Computed values

At the r2SCAN+SOC level, IrTi in P4/mmm shows a resistivity times mean free path, ρλ (in the basal plane) of 7.808 10⁻¹⁶ Ω m² and a resistivity times mean free path, ρλ (along c) of 5.396 10⁻¹⁶ Ω m².

At the r2SCAN level, RuNi2Cu in P-6m2 shows a resistivity times mean free path, ρλ (in the basal plane) of 6.247 10⁻¹⁶ Ω m² and a resistivity times mean free path, ρλ (along c) of 6.981 10⁻¹⁶ Ω m².

At the r2SCAN level, AuTa in P4/mmm (at the lattice parameters of TaPt) shows a resistivity times mean free path, ρλ (in the basal plane) of 5.830 10⁻¹⁶ Ω m² and a resistivity times mean free path, ρλ (along c) of 13.03 10⁻¹⁶ Ω m².

At the PBEsol level, ZnRh3W2 in P4/mmm shows a resistivity times mean free path, ρλ (in the basal plane) of 7.523 10⁻¹⁶ Ω m², a resistivity times mean free path, ρλ (along c) of 10.06 10⁻¹⁶ Ω m², a Poisson's ratio (Hill average) of 0.283, a longitudinal speed of sound in a polycrystal of 5.523 km/s, a transverse speed of sound in a polycrystal of 3.039 km/s and an elastic Debye temperature of 418.1 K.

At the PBEsol level, TiRhCu in I4mm shows a resistivity times mean free path, ρλ (in the basal plane) of 18.22 10⁻¹⁶ Ω m² and a resistivity times mean free path, ρλ (along c) of 23.89 10⁻¹⁶ Ω m².

According to GAM, ZnIrNb in P-6m2 has a resistivity times mean free path, ρλ (in the basal plane) of 10.87 10⁻¹⁶ Ω m² and a resistivity times mean free path, ρλ (along c) of 6.872 10⁻¹⁶ Ω m².

At the r2SCAN level, molybdenum phosphide in I4_1md shows a resistivity times mean free path, ρλ (in the basal plane) of 11.90 10⁻¹⁶ Ω m² and a resistivity times mean free path, ρλ (along c) of 9.592 10⁻¹⁶ Ω m².

According to r2SCAN, ZnAg2Au in P4/mmm has a resistivity times mean free path, ρλ (in the basal plane) of 8.988 10⁻¹⁶ Ω m² and a resistivity times mean free path, ρλ (along c) of 8.936 10⁻¹⁶ Ω m².

At the r2SCAN level, AlZr2Sn in I4/mmm shows a resistivity times mean free path, ρλ (in the basal plane) of 10.59 10⁻¹⁶ Ω m² and a resistivity times mean free path, ρλ (along c) of 14.60 10⁻¹⁶ Ω m².

According to PBEsol, SrPt2Cu3 in P6/mmm has a resistivity times mean free path, ρλ (in the basal plane) of 14.91 10⁻¹⁶ Ω m², a resistivity times mean free path, ρλ (along c) of 11.64 10⁻¹⁶ Ω m², a Poisson's ratio (Hill average) of 0.315, a longitudinal speed of sound in a polycrystal of 4.235 km/s, a transverse speed of sound in a polycrystal of 2.200 km/s and an elastic Debye temperature of 287.6 K.

At the PBEsol level, ZnNiY2C in P4/mmm shows a resistivity times mean free path, ρλ (in the basal plane) of 15.49 10⁻¹⁶ Ω m², a resistivity times mean free path, ρλ (along c) of 11.02 10⁻¹⁶ Ω m², a Poisson's ratio (Hill average) of 0.295, a longitudinal speed of sound in a polycrystal of 5.415 km/s, a transverse speed of sound in a polycrystal of 2.921 km/s and an elastic Debye temperature of 373.1 K.

At the PBEsol level, Ti3MoSi2 in P-3m1 shows a resistivity times mean free path, ρλ (in the basal plane) of 14.41 10⁻¹⁶ Ω m², a resistivity times mean free path, ρλ (along c) of 10.52 10⁻¹⁶ Ω m², a Poisson's ratio (Hill average) of 0.362, a longitudinal speed of sound in a polycrystal of 6.587 km/s, a transverse speed of sound in a polycrystal of 3.065 km/s and an elastic Debye temperature of 421.7 K.

According to r2SCAN, InLa2Ge in P4/mmm has a resistivity times mean free path, ρλ (in the basal plane) of 17.91 10⁻¹⁶ Ω m² and a resistivity times mean free path, ρλ (along c) of 19.06 10⁻¹⁶ Ω m².

At the r2SCAN level, tricopper antimonide in I4/mmm shows a resistivity times mean free path, ρλ (in the basal plane) of 8.159 10⁻¹⁶ Ω m² and a resistivity times mean free path, ρλ (along c) of 8.192 10⁻¹⁶ Ω m².

At the PBEsol level, ZnMg3 in P-6m2 shows a resistivity times mean free path, ρλ (in the basal plane) of 10.10 10⁻¹⁶ Ω m² and a resistivity times mean free path, ρλ (along c) of 9.331 10⁻¹⁶ Ω m².

According to r2SCAN+rVV10, GaNiV in I4mm (at the lattice parameters of VRuGa) has a resistivity times mean free path, ρλ (in the basal plane) of 8.749 10⁻¹⁶ Ω m² and a resistivity times mean free path, ρλ (along c) of 10.25 10⁻¹⁶ Ω m².

According to PBEsol, Nb2WMo2 in I4/mmm has a resistivity times mean free path, ρλ (in the basal plane) of 6.718 10⁻¹⁶ Ω m², a resistivity times mean free path, ρλ (along c) of 8.114 10⁻¹⁶ Ω m², a Poisson's ratio (Hill average) of 0.323, a longitudinal speed of sound in a polycrystal of 5.752 km/s, a transverse speed of sound in a polycrystal of 2.943 km/s and an elastic Debye temperature of 388.0 K.

At the r2SCAN level, ZnNiPtCd in I-4m2 shows a resistivity times mean free path, ρλ (in the basal plane) of 12.48 10⁻¹⁶ Ω m² and a resistivity times mean free path, ρλ (along c) of 7.530 10⁻¹⁶ Ω m².

According to r2SCAN, GaAuCaSr in R3m has a resistivity times mean free path, ρλ (in the basal plane) of 18.57 10⁻¹⁶ Ω m² and a resistivity times mean free path, ρλ (along c) of 18.94 10⁻¹⁶ Ω m².

At the PBEsol level, Hf2ZnGa3 in R-3m shows a resistivity times mean free path, ρλ (in the basal plane) of 20.91 10⁻¹⁶ Ω m², a resistivity times mean free path, ρλ (along c) of 24.05 10⁻¹⁶ Ω m², a Poisson's ratio (Hill average) of 0.223, a longitudinal speed of sound in a polycrystal of 4.783 km/s, a transverse speed of sound in a polycrystal of 2.857 km/s and an elastic Debye temperature of 372.4 K.

At the PBEsol level, Hf4InAl in P-6m2 shows a resistivity times mean free path, ρλ (in the basal plane) of 14.87 10⁻¹⁶ Ω m², a resistivity times mean free path, ρλ (along c) of 8.551 10⁻¹⁶ Ω m², a Poisson's ratio (Hill average) of 0.295, a longitudinal speed of sound in a polycrystal of 4.048 km/s, a transverse speed of sound in a polycrystal of 2.183 km/s and an elastic Debye temperature of 266.5 K.

According to r2SCAN, ZnCu2V in P4/mmm has a resistivity times mean free path, ρλ (in the basal plane) of 5.623 10⁻¹⁶ Ω m² and a resistivity times mean free path, ρλ (along c) of 11.93 10⁻¹⁶ Ω m².

At the PBEsol level, Ti2NP in R3m shows a resistivity times mean free path, ρλ (in the basal plane) of 51.58 10⁻¹⁶ Ω m², a resistivity times mean free path, ρλ (along c) of 56.27 10⁻¹⁶ Ω m², a Poisson's ratio (Hill average) of 0.217, a longitudinal speed of sound in a polycrystal of 9.086 km/s, a transverse speed of sound in a polycrystal of 5.460 km/s and an elastic Debye temperature of 789.2 K.

According to PBEsol, ordered TiSi0.5Sn0.5 in I-4m2 (at the lattice parameters of Ti2AlSn) has a resistivity times mean free path, ρλ (in the basal plane) of 13.55 10⁻¹⁶ Ω m² and a resistivity times mean free path, ρλ (along c) of 11.93 10⁻¹⁶ Ω m².

According to r2SCAN, Pt2HfCa in P4/mmm has a resistivity times mean free path, ρλ (in the basal plane) of 11.39 10⁻¹⁶ Ω m² and a resistivity times mean free path, ρλ (along c) of 12.56 10⁻¹⁶ Ω m².

According to PBEsol, Ni2Ir3La in P6/mmm has a resistivity times mean free path, ρλ (in the basal plane) of 8.930 10⁻¹⁶ Ω m², a resistivity times mean free path, ρλ (along c) of 10.87 10⁻¹⁶ Ω m², a Poisson's ratio (Hill average) of 0.314, a longitudinal speed of sound in a polycrystal of 4.890 km/s, a transverse speed of sound in a polycrystal of 2.545 km/s and an elastic Debye temperature of 337.1 K.

According to r2SCAN, GaCuAuLa in R3m has a resistivity times mean free path, ρλ (in the basal plane) of 10.59 10⁻¹⁶ Ω m² and a resistivity times mean free path, ρλ (along c) of 30.21 10⁻¹⁶ Ω m².

At the r2SCAN level, InNbHf in I4mm shows a resistivity times mean free path, ρλ (in the basal plane) of 12.27 10⁻¹⁶ Ω m² and a resistivity times mean free path, ρλ (along c) of 18.12 10⁻¹⁶ Ω m².

According to SG4, WRuNi2 in I-4m2 has a resistivity times mean free path, ρλ (in the basal plane) of 11.47 10⁻¹⁶ Ω m² and a resistivity times mean free path, ρλ (along c) of 7.802 10⁻¹⁶ Ω m².

At the PBEsol level, HfCaP in P4/nmm shows a resistivity times mean free path, ρλ (in the basal plane) of 17.49 10⁻¹⁶ Ω m², a resistivity times mean free path, ρλ (along c) of 212.8 10⁻¹⁶ Ω m², a Poisson's ratio (Hill average) of 0.244, a longitudinal speed of sound in a polycrystal of 4.709 km/s, a transverse speed of sound in a polycrystal of 2.740 km/s and an elastic Debye temperature of 327.8 K.

At the r2SCAN level, AgAuZrHf in P4mm shows a resistivity times mean free path, ρλ (in the basal plane) of 13.20 10⁻¹⁶ Ω m² and a resistivity times mean free path, ρλ (along c) of 17.56 10⁻¹⁶ Ω m².

At the PBEsol level, GaAu2AgBa in I-4m2 shows a resistivity times mean free path, ρλ (in the basal plane) of 13.21 10⁻¹⁶ Ω m², a resistivity times mean free path, ρλ (along c) of 24.70 10⁻¹⁶ Ω m², a Poisson's ratio (Hill average) of 0.419, a longitudinal speed of sound in a polycrystal of 2.924 km/s, a transverse speed of sound in a polycrystal of 1.094 km/s and an elastic Debye temperature of 129.9 K.